{"compound": "RbCdBrCl2", "space_group": "P4/mmm", "method": "r2SCAN+rVV10", "hole effective mass in the ab plane [mₑ]": 1.4, "hole effective mass along [001] [mₑ]": 0.38}
{"compound": "RuPd", "space_group": "P4/nmm, no. 129", "method": "r2SCAN", "interband ε_2 at 3 eV": 19, "interband ε_2 at 5 eV": 4.5}
{"compound": "K₃MnH₆", "space_group": "Fm3̄m, no. 225", "method": "r2SCAN", "average volume per atom [Å³/atom]": 14.5}
{"compound": "Ca₄InSn₂", "space_group": "R3̄m, no. 166", "method": "r2SCAN", "average volume per atom [Å³/atom]": 31.3}
{"compound": "YRh₂GeSi", "space_group": "I4mm, no. 107", "method": "r2SCAN", "average Bader volume of Y [Å³]": 15.0, "average Bader volume of Rh [Å³]": 18.9, "average Bader volume of Ge [Å³]": 17.5, "average Bader volume of Si [Å³]": 13.6}
{"compound": "AgHg₂InBr₄", "space_group": "P1, no. 1", "method": "r2SCAN+rVV10", "electron effective mass m* [mₑ]": 0.72}
{"compound": "SrRhBi₂", "space_group": "Cmcm, no. 63", "method": "r2SCAN+rVV10", "real part ε_1 of the complex permittivity for 633 nm light": -2.6, "imaginary relative permittivity (2nk) at 633 nm": 13}
{"compound": "FrHF2", "space_group": "I4/mcm", "method": "r2SCAN", "mean net atomic charge of Fr from Bader analysis [e]": 0.94, "mean net atomic charge of H from Bader analysis [e]": 0.73, "mean net atomic charge of F from Bader analysis [e]": -0.83}
{"compound": "Li6ZnI8", "space_group": "Fm-3m", "method": "HSE06", "calculated min. direct gap [eV]": 3.14, "calculated band-gap energy (incl. SOC) [eV]": 2.77, "calculated minimum direct band gap with spin-orbit coupling [eV]": 2.77}
{"compound": "Nb₆FeIr", "space_group": "Pm3̄, no. 200", "method": "r2SCAN", "remark": "metallic, and in good metals electrons carry most of the heat", "K/G": 2.26, "longitudinal speed of sound [km s⁻¹]": 5.71, "transverse elastic wave velocity v_t [km s⁻¹]": 3.01, "average sound velocity [km s⁻¹]": 3.37, "Debye temperature [K]": 391, "κ_ph,min [W/m-K]": 0.99}
{"compound": "KNaBeH4", "space_group": "P63", "method": "r2SCAN", "calculated min. direct gap [eV]": 5.12}
{"compound": "CsSrFeF₆", "space_group": "Imma, no. 74", "method": "r2SCAN+U shifted to the HSE06 gap", "refractive index n (λ → ∞)": 1.49, "electronic part of the relative permittivity (ε_el)": 2.22, "refractive index at 589 nm": 1.50, "birefringence in the long-wavelength limit": 0.022, "Δn(589 nm)": 0.024, "Abbe number (ν_d)": 57}
{"compound": "Mg2Pd3Ag", "space_group": "P-3m1", "method": "r2SCAN", "interband ε_2 at 3 eV": 7.7, "interband ε_2 at 5 eV": 4.0}
{"compound": "SrRhPdSb₂", "space_group": "P4/nmm, no. 129", "method": "r2SCAN", "E_f [eV atom⁻¹]": -0.82}
{"compound": "ScRh₃In₂", "space_group": "P3̄m1, no. 164", "method": "r2SCAN", "Sc 3d projected DOS at the Fermi level (states/eV per Sc atom)": 0.25, "Rh 4d projected DOS at the Fermi level (states/eV per Rh atom)": 0.38, "In 5s projected DOS at the Fermi level (states/eV per In atom)": 0.020, "In 5p projected DOS at the Fermi level (states/eV per In atom)": 0.22}
{"compound": "Na2Mg(SO4)2·16H2O", "space_group": "P-1", "method": "r2SCAN+rVV10", "first-neighbor distance r(H–O) [Å]": 0.97, "first-neighbor distance r(S–O) [Å]": 1.48, "first-neighbor distance r(Mg–O) [Å]": 2.04, "first-neighbor distance r(Na–O) [Å]": 2.34}